AlNi (Pm$\bar{3}$m), step kink (step edge ∥ [1$\bar{1}$1]) on the (110) surface, unreconstructed surfaces (6 5 $\bar{2}$) (kinks 8.3 Å apart, terraces 7.7 Å) and (10 7 $\bar{2}$) (kinks 11.6 Å apart, terraces 8.5 Å), mean over the four kink types
functional: RPBE on rescaled PBEsol geometries
remark: the same calculation in r2SCAN+rVV10 missed its lab check; not converged with the slab's thickness or the k-mesh; negative in at least one functional, perhaps from numerical error or the kinks' interaction
kink formation energy E$_{k}$: 255 meV

bare AlN(10-10), ordered monolayer of the phosphonic acid C11H23O3P (R-PO(OH)2 → RPO3H* + H*, R = undec-10-enyl, H* on a surface anion), 4.32 molecules per nm², 2 per cell
functional: rev-vdW-DF2
remark: this kind of calculation missed its lab check; such changes were mostly too negative; protons moved, so the layer isn't quite the equation's product; the molecules pull a cation off the surface, and may etch it
vacuum level shift ΔE$_{vac}$ on coating, excluding band bending: -0.99 eV

amorphous In-Ga oxide (In:Ga = 3:1), Ga atom (bonded to 4 O; 3.45 Å from the defect) at an O vacancy (charge 0; the missing O was bonded to 2 In and 2 Ga; nearest metals Ga at 1.7 Å, In at 2.3 Å, Ga at 2.4 Å, In at 2.5 Å and Ga at 3.5 Å)
functional: HSE06 on r2SCAN geometries
remark: such values missed their lab check; a learned potential made the glass; the structure isn't a minimum in HSE06; it may ionize in a larger cell
⁷¹Ga QCC (C_Q): 13.8 MHz

Si$_{3}$N$_{4}$(10$\bar{1}$0) (β), bare then modified, 2 N ⟶ 3 O at 0.8 nm⁻², recoil ejection of SiO from the surface, 14.74 eV recoil along the outward surface normal applied to SiO as a unit, bridging ligands included, 3 Si-N and 1 O-Si surface bonds, Si 1.21 Å beneath the topmost atom, 1.32 nm² supercell, T = 0 K, single MD trajectory
functional: r2SCAN molecular dynamics
largest displacement of any substrate atom when the SiO fragment breaks free of the surface: 1.17 angstrom

hexagonal 2H-WSe$_{2}$ (P63/mmc) with Se sites 2.08% occupied by P (6.7×10²⁰ dopants/cm³), bulk layered material, ordered neutral dopants, lattice constants fixed at pristine r2SCAN+rVV10 values, SOC neglected
functional: LAK on r2SCAN+rVV10 geometries
remark: not checked against measurements
Fermi level depth below the valence band maximum (undoped host, rigid-band approximation, same hole concentration): 0.300 eV
Fermi-level DOS of the undoped crystal in the rigid-band approximation (RBA) at the same hole density p: 5.2e+21 per eV per cm³

Ir(111) + 1/4 ML O (fcc hollows, 2×2), band of the bend of OH bonded to two Ir (mixed with the skeletal bend at CH bonded to two C and Ru; the lower in wavenumber of 2 such; one mode per cell) at the reacting site after the step Ru(EtCp)2 → C14H17Ru* + H* (Ru(EtCp)2 dissociates at a C-H bond of an ethyl's CH3), 1.0 nm² supercell
functional: r2SCAN+rVV10
remark: not checked against measurements; the product may have lower forms
out-of-plane IR intensity per cell: 0.1 km/mol

MgZnO$_{2}$:Nb (space group Pmc2₁) with Nb substituting 12.5% of Zn, [Nb_Zn] = 2.6×10²¹ cm⁻³, ordered-alloy crystal, periodically repeated neutral dopant, fixed undoped r2SCAN cell, mirror-only (m) site, no spin–orbit coupling
functional: HSE06 on r2SCAN geometries
remark: not checked against measurements; the host is distorted throughout the cell; another form is close in energy, and other methods may prefer it
doping-induced valence band edge shift (aligned at the host cores): -0.208 eV
VBM spectral weight: 66 %
projection of the VBM state onto Nb: 0.4 %
energy of the minority-spin valence band edge relative to the majority-spin edge: 0.008 eV

Ge(110), with one H on each top Ge atom, etch step (*Ge)(*GeH)2Ge(OCH3) + HF(g) → (*Ge)(*GeH)GeF(OCH3) + *GeH2 (HF breaking the Ge-Ge chain bond), 1.36 nm² cell
functional: HSE06-D3(BJ)//r2SCAN+rVV10 with a ωB97M-V cluster correction
remark: r2SCAN+rVV10 missed its lab check on barriers
reaction barrier measured from the adsorbed initial state: 2.39 eV
transition state energy E$_{TS}$ referenced to the free reactants: 1.96 eV
activation energy of the reverse reaction: 1.38 eV